Computed values

When delta-Ni2Al3 is calculated with DFT-PBEsol, the volume is 13.5 Å³ per atom.

When neutral Sr_i in SrAl2Si2 (P-3m1) (45-atom cell, from the pure elements) is calculated with DFT-PBE, the defect formation energy is 1.48 eV.